When Al1 Cu2 Ga1 O2 Se2 in C2 is calculated with DFT-r2SCAN, the average distance from the O site to its 4 nearest neighbors is 2.074 angstrom.